Compound, Space group, System, Method, Result
FeNi2Co2Pt4, Cm, -, PBEsol+DMFT, largest local d moment surviving at long times in the paramagnet 2.672 μB; largest instantaneous d-shell moment m_inst 2.875 μB
Mn4Co3Al, Immm, -, PBEsol+DMFT, largest local d moment surviving at long times in the paramagnet 1.346 μB; largest instantaneous d-shell moment m_inst 2.362 μB; ratio of the quasiparticle effective mass to the band mass 3.090
Hf2TiMoN2, Amm2, -, PBEsol+DMFT, largest local d moment surviving at long times in the paramagnet 0.110 μB; largest instantaneous d-shell moment m_inst 1.729 μB; ratio of the quasiparticle effective mass to the band mass 1.105
TiW2Re4, I4mm, -, PBEsol+DMFT, largest local d moment surviving at long times in the paramagnet 0.088 μB; largest instantaneous d-shell moment m_inst 1.571 μB; ratio of the quasiparticle effective mass to the band mass 1.017
Mo2Re2FeCoGa2, P-4m2, -, PBEsol+DMFT, largest local d moment surviving at long times in the paramagnet 0.574 μB; largest instantaneous d-shell moment m_inst 1.889 μB; ratio of the quasiparticle effective mass to the band mass 1.522
MnRu4CuGa2, P4/mmm, -, PBEsol+DMFT, largest local d moment surviving at long times in the paramagnet 2.802 μB; largest instantaneous d-shell moment m_inst 3.136 μB
NiAgCu2In2, P3m1, -, PBEsol+DMFT, largest local d moment surviving at long times in the paramagnet 0.060 μB; largest instantaneous d-shell moment m_inst 0.937 μB; ratio of the quasiparticle effective mass to the band mass 1.174
VSn4S10, P-3m1, -, PBEsol+DMFT, largest local d moment surviving at long times in the paramagnet 1.195 μB; largest instantaneous d-shell moment m_inst 1.990 μB; ratio of the quasiparticle effective mass to the band mass 2.131
Sr2CoB2O6, C2/m, -, PBEsol+DMFT, largest local d moment surviving at long times in the paramagnet 2.869 μB; largest instantaneous d-shell moment m_inst 2.893 μB
Mn4NiIn5, P4/mmm, -, PBEsol+DMFT, largest local d moment surviving at long times in the paramagnet 3.595 μB; largest instantaneous d-shell moment m_inst 3.723 μB
Ti3WRu3Co, P4mm, -, PBEsol+DMFT, largest local d moment surviving at long times in the paramagnet 0.890 μB; largest instantaneous d-shell moment m_inst 1.610 μB; ratio of the quasiparticle effective mass to the band mass 1.882
HfMgTi2As2, I4mm, -, PBEsol+DMFT, largest local d moment surviving at long times in the paramagnet 0.270 μB; largest instantaneous d-shell moment m_inst 1.669 μB; ratio of the quasiparticle effective mass to the band mass 1.175
MgCuZn2Se4, I-42m, -1% uniaxial strain along [100], PBEsol+DMFT, largest local d moment surviving at long times in the paramagnet 0.047 μB; largest instantaneous d-shell moment m_inst 0.413 μB; ratio of the quasiparticle effective mass to the band mass 1.018
AgMnS2, P6_3/mmc, -, PBEsol+DMFT, largest local d moment surviving at long times in the paramagnet 2.105 μB; largest instantaneous d-shell moment m_inst 2.556 μB
Fe5Co2Ni, R3m, -, PBEsol+DMFT, largest local d moment surviving at long times in the paramagnet 2.186 μB; largest instantaneous d-shell moment m_inst 2.555 μB
Mn5P3, I4/mcm, -, PBEsol+DMFT, largest local d moment surviving at long times in the paramagnet 2.426 μB; largest instantaneous d-shell moment m_inst 2.933 μB